Simulation summary

[rev-vdW-DF2//r²SCAN+rVV10] a-HfO2 with an OH site density of 6.7 sites/nm², trimethylgallium adsorbed, 1.19 nm² cell (remark: not checked against measurements; one patch of a glass that a learned potential made): molecular adsorption energy (negative if bound) = -0.89 eV
[rev-vdW-DF2] loss of one B atom from adsorbed BBB to the Mo(110) surface, leaving B2* and B* (remark: a much lower path may exist): B-B distance in the transition state (breaking bond) = 2.34 Å, magnitude of the transition state's imaginary frequency (rigid slab) = 127 cm-1, net Bader charge on the adsorbate in the transition state = -1.55 e, zero-point correction to the forward barrier = -0.06 eV
[optB88-vdW//rev-vdW-DF2] AlH(CH3) adsorbed on (110)-oriented, Al/Ni-terminated NiAl after predeposition of 12.8 Al atoms per nm², 0.94 nm² cell (remark: the same calculation in rev-vdW-DF2 missed its lab check on clean surfaces; an adsorbed state may be short-lived): formation energy (against Al(s) and CH4(g)) = 0.19 eV, change in adsorption energy from the clean surface (positive if weaker) = 0.73 eV
[CCSD(T)//ωB97X-D3(BJ)] the gas-phase dissociation MeNH2 → CH2NH2 + H, parent molecule: methylamine (remark: not checked against measurements): bond dissociation energy at 0 K = 3.94 eV
[r²SCAN (VASP)] InP (indium phosphide) [F-43m, cubic], substitutional Ge solute on the P site at a coherent (111) twin boundary, a rotation twin, charge -1: Bader charge of Ge (on the site nearest the fault plane) = -0.5 e, shortest Ge-In distance (on the site nearest the fault plane) = 2.563 Å, displacement of Ge off its site (on the site nearest the fault plane) = 0.00 Å, Bader charge of Ge (far from the fault) = -0.5 e, shortest Ge-In distance (far from the fault) = 2.563 Å, displacement of Ge off its site (far from the fault) = 0.00 Å
[transition-state theory on ωB97M-V//r²SCAN+rVV10] hydroxylated m-ZrO2(-111), bridging OH coverage 4.5 nm⁻², reaction [C2H5O]* + MoO2Cl2 → Cl* + [C2H5O]MoO2Cl at a full inhibitor layer of ethanol (bound by EtOH + OH* → C2H5O* + H2O; 4.5 per nm²), 1.33 nm² cell, gas at 10 Pa (remark: not checked against measurements; no saddle was found; the products lie above the transition state; with estimated vibrations): log10 of the reaction probability per collision (400 °C) = 0.0
[r²SCAN-D4//ωB97X-D3(BJ)] gas-phase ion-pair formation e⁻ + Ta(OEt)4 → Ta(OEt)3⁺ + OEt⁻ + e⁻ (remark: not checked against measurements): thermochemical threshold energy at 0 K = 7.73 eV
[ωB97X-D3(BJ)] the gas-phase protolysis Mo(CH2CHCH2)Cp(CO)2 + HCOOH → Mo(HCOO)Cp(CO)2 + CH3CHCH2: reaction entropy at 298 K and 1 bar = 16.3 J/(mol K), zero-point contribution to the reaction enthalpy = -4.8 kJ/mol
[r²SCAN+rVV10] BH3 adsorbed on a free monolayer of MoS2, coverage 0.72 per nm², intact: shortest bond from adsorbate B to surface S = 1.95 Å, largest change in B-H bond length on adsorption = 0.015 Å
[rev-vdW-DF2//r²SCAN+rVV10] surface-fluorinated α-Al2O3(0001), 10.2 F nm⁻², reaction Al(hfac)3* → Al vacancy + Al(hfac)3(g) at a top Al atom (originally bonded to 3 F and 3 O), in a rebuilt form of the surface, 1.37 nm² cell (remark: not checked against measurements; a state may be metastable; crowded by its periodic images; the starting site has a lower form; the surface has many rebuilt forms, and lower ones may exist): desorption energy of the etch product = 2.81 eV
[DFT-r2SCAN] a-In–Ga–Zn–O with cation ratio In:Ga:Zn = 1:1:2, O atom (bonded to 1 In, 1 Ga and 1 Zn; to 1 In, 1 Ga and 2 Zn without the defect; 3.69 Å from the defect) at interstitial H (charge -1; as a hydroxyl; nearest metals In at 2.5 Å, In at 2.6 Å, Zn at 2.6 Å, Zn at 2.8 Å and In at 2.9 Å) (remark: such values missed their lab check; a learned potential made the glass; metals trap two of the electrons, and in HSE06 such forms are almost never as stable as charge +1): quadrupole coupling C_Q of ¹⁷O = 4.56 MHz, field-gradient asymmetry η = 0.24
[r²SCAN + T-matrix and Boltzmann transport] wurtzite gallium nitride [P63mc, hexagonal], Si dopant on a N site (Si(N)), charge -1, no free-carrier scattering, 1e20 defects/cm³, averaged over directions (remark: this method missed its lab check on dopants that give free carriers; the defect's scattering is probably a little low; the change in the bonds probably reaches beyond the atoms calculated): lattice thermal conductivity at 300 K (free paths limited by boundaries to 20 nm) = 16.0 W/(m K), lattice thermal conductivity at 300 K (free paths limited by boundaries to 100 nm) = 35.7 W/(m K), lattice thermal conductivity at 300 K (free paths limited by boundaries to 1000 nm) = 72.0 W/(m K)
[r²SCAN-D4//ωB97X-D3(BJ)] the gas-phase dissociative electron attachment e⁻ + RuCl2(CO)3 → RuCl(CO)3⁻ + Cl (remark: not checked against measurements): thermochemical threshold energy at 0 K = 0.19 eV
[HSE06 on r²SCAN geometries] a-In–Ga–Zn–O with cation ratio In:Ga:Zn = 1:2:1, In atom (neighbours O at 2.06, 2.09, 2.17, 2.19 and 2.24 Å; nearest metal Ga at 2.71 Å; 4.98 Å from the defect) at an O vacancy (charge +1; the missing O was bonded to 1 Ga and 3 Zn; nearest metals Zn at 1.8 Å, Zn at 1.8 Å, Zn at 2.1 Å, Ga at 2.7 Å and In at 3.5 Å) (remark: a learned potential made the glass; it may ionize in a larger cell; this form is never the stable one in HSE06): net s spin on the atom (in its PAW sphere) = 0.004 electrons, net p spin on the atom (in its PAW sphere) = 0.001 electrons, net d spin on the atom (in its PAW sphere) = 0.000 electrons
[DFT-HSE06] self-trapped holes (a peroxide at charge +2) in amorphous In-Zn oxide (In:Zn = 5:1), on atoms within a few Å of an O site at the top of the valence band, originally bonded to Zn at 1.87 Å, Zn at 1.88 Å, In at 2.07 Å (remark: a learned potential made the glass; not checked against measurements, and a related check on crystals missed; one site in one model): transition level below conduction band (+2/0) = 1.10 eV, transition level above valence band (+2/0) = 0.81 eV
[scalar-relativistic MP2] an isolated pair of neutral Se and Ag atoms, lowest electronic state found, classical scattering by the repulsive part of the potential, by centre-of-mass energy (remark: not checked against measurements): momentum-transfer cross section (at 100 eV) = 4.48 Å², momentum-transfer cross section (at 300 eV) = 2.93 Å², momentum-transfer cross section (at 1000 eV) = 1.64 Å², momentum-transfer cross section (at 3000 eV) = 0.857 Å²
[ωB97X-D3(BJ)] gaseous TiCl(NH2)⁻, doublet, anion of: amidochlorotitanium: Ti-Cl distance = 2.325 Å, Ti-N distance = 1.948 Å, Cl-Ti-N angle = 156 degrees
[rev-vdW-DF2 on r²SCAN+rVV10 geometries] one Ar atom on free-standing graphene with a divacancy whose 4 rim atoms are replaced by N (remark: r2SCAN+rVV10 missed its lab check on the few such cases measured): adsorption energy (in its physisorption well, negative if bound) = -0.117 eV
[LAK on r²SCAN geometries] amorphous In-Ga-Zn oxide (In:Ga:Zn = 2:1:2), Ga atom (neighbours O at 1.83, 1.84 and 1.86 Å; nearest metal In at 3.04 Å; 1.63 Å from the defect) with the most spin in its sphere at an O vacancy (charge +1; the missing O was bonded to 2 Ga and 1 Zn; nearest metals Ga at 1.6 Å, Ga at 1.9 Å, Zn at 2.1 Å, Zn at 3.0 Å and In at 3.2 Å) (remark: not checked against measurements; a learned potential made the glass; the isotropic part lacks core polarization; this form is never the stable one in HSE06): isotropic ⁶⁹Ga hyperfine coupling = 970 MHz, principal ⁶⁹Ga hyperfine value (smallest in size) = 911 MHz, principal ⁶⁹Ga hyperfine value (middle in size) = 915 MHz, principal ⁶⁹Ga hyperfine value (largest in size) = 1084 MHz
[LC-ωPBE-D3(BJ)/SMD//B3LYP-D4] oxidation of the Si–Si bond in the silicon cluster model SiH(SiH3)F–SiH3 by aqueous peracetic acid, 3 further explicit waters, etchant at 1 mol/L, multistep oxidation (remark: this method missed its lab check): Gibbs energy barrier at 25 °C (largest rise from the reactants or any minimum reached first) = 93.8 kJ/mol, log10 of the Eyring rate per bond in s⁻¹ (25 °C, 1 mol/L of etchant) = -3.6
[r²SCAN+rVV10] one Zn atom on an unsupported 1H-MoS2 monolayer in which a single Mo is replaced with Nb, at the transition state for passing through: shortest Zn-Nb distance = 3.02 Å, deformation energy of the sheet = 6.26 eV
[optB88-vdW//rev-vdW-DF2] NH2* + O* -> NH* + OH* on N/Ti-terminated TiN (100) (remark: the same calculation in rev-vdW-DF2 missed its lab check): activation barrier from the separately adsorbed reactants = 0.68 eV
[PBE0-D3(BJ)//ωB97X-D3(BJ)] gas-phase ion-pair formation e⁻ + AlMe(NHMe) → AlMe⁺ + NHMe⁻ + e⁻ (remark: not checked against measurements): thermochemical threshold energy at 0 K = 10.06 eV
[LC-ωPBE-D3(BJ)/SMD//B3LYP-D4] cleavage of the Ge–Si bond by HF in water for the GeH(OH)2-SiH3 cluster model of SiGe, 3 further explicit waters, etchant at 1 mol/L, associative path (remark: this method missed its lab check; the change with temperature is unreliable; ωB97M-V's barriers for Ge and SiGe are far above those from measured etch rates): log10 of the Eyring rate per bond in s⁻¹ (80 °C, 1 mol/L of etchant) = -13.6
[r²SCAN + a Boltzmann size-effect model] LiPd [P-6m2], (10-10) top surface, current in that plane and perpendicular to [-12-10], single crystal with fully diffuse surfaces (remark: not checked against measurements; its bulk resistivity comes from a calculation that missed its lab check): thin-film resistivity at 295 K (5 nm thick) = 40.7 μΩ cm, thin-film resistivity at 295 K (10 nm thick) = 26.3 μΩ cm, thin-film resistivity at 295 K (20 nm thick) = 18.0 μΩ cm
[HSE06-D3(BJ)//r²SCAN+rVV10] ScF3(100) slab at its fivefold-coordinated site, reaction ScCl* + F* + SiCl4(g) → ScCl2* + SiFCl3(g) at a top Sc atom (originally bonded to 5 F), 1.62 nm² cell (remark: not checked against measurements; a state may be metastable): reaction energy of the ligand's uptake = -0.09 eV
[ωB97M-V/C-PCM//B3LYP-D4] aqueous-phase Si–C scission by HF in the SiF3-CH(SiH3)2 cluster model of SiC or SiCO, 3 further explicit waters, etchant at 1 mol/L, associative path (remark: this method missed its lab check; the change with temperature is unreliable): log10 of the Eyring rate per bond in s⁻¹ (80 °C, 1 mol/L of etchant) = -11.7
[collision theory for hard spheres 5 Å across] the gas-phase oxidative addition IrH(CO)3 + SiH4 → IrH2(SiH3)(CO)3 (remark: not checked against measurements; no saddle was found, and the real rate may be far lower; may be far slower at low pressure): log10 of an upper bound on the rate constant in cm³ molecule⁻¹ s⁻¹ (100 °C, high-pressure limit) = -9.4, log10 of an upper bound on the rate constant in cm³ molecule⁻¹ s⁻¹ (200 °C, high-pressure limit) = -9.3, log10 of an upper bound on the rate constant in cm³ molecule⁻¹ s⁻¹ (300 °C, high-pressure limit) = -9.3, log10 of an upper bound on the rate constant in cm³ molecule⁻¹ s⁻¹ (400 °C, high-pressure limit) = -9.3
[transition-state theory on HSE06-D3(BJ)//r²SCAN+rVV10] amorphous Si3N4 surface with 4.3 NH2 nm⁻² and 4.3 NH nm⁻², MoCl5 adsorbed on a full inhibitor layer of butylamine (bound by BuNH2 → C4H11N*; 1.7 per nm²), less one molecule per cell,, 1.16 nm² cell (remark: not checked against measurements; a better pose may have been missed; one patch of a glass that a learned potential made; the slab has a lower form; with estimated vibrations): Arrhenius activation energy of molecular desorption (400 °C) = 1.85 eV, log10 of the rate constant of molecular desorption in s⁻¹ (250 °C) = 1.3, log10 of the rate constant of molecular desorption in s⁻¹ (400 °C) = 5.2, log10 of the rate constant of molecular desorption in s⁻¹ (550 °C) = 7.8
[r²SCAN+rVV10] clean W(110) slab, etch step O3(g) → 3 O (each on 3 W) (O3 breaking its O-O bond), 1.13 nm² cell (remark: not checked against measurements; no saddle was found): activation barrier (from the start of the path) = 0.00 eV
[B2GP-PLYP-D3(BJ)//ωB97X-D3(BJ)] gaseous SiCl⁻, triplet, anion of: chlorosilylidyne radical (remark: the singlet is spin-contaminated, so the true gap is probably about twice this): electronic energy of the singlet relative to the triplet = 0.23 eV
[DFT-r2SCAN] amorphous InZnO_x (In/Zn = 2/1), O atom (neighbours Zn at 2.01 Å (which has 4 O), In at 2.09 Å (3 O), In at 2.19 Å (5 O), In at 2.40 Å (6 O); 4.26 Å from the defect) at an O vacancy (charge +1; the missing O was bonded to 1 In and 3 Zn; nearest metals Zn at 1.9 Å, Zn at 2.4 Å, In at 2.4 Å, Zn at 2.5 Å and In at 3.3 Å) (remark: not checked against measurements; a learned potential made the glass; this form is never the stable one in HSE06): isotropic ¹⁷O hyperfine coupling = -34.8 MHz, principal ¹⁷O hyperfine value (smallest in size) = -23.2 MHz, principal ¹⁷O hyperfine value (middle in size) = -23.5 MHz, principal ¹⁷O hyperfine value (largest in size) = -57.6 MHz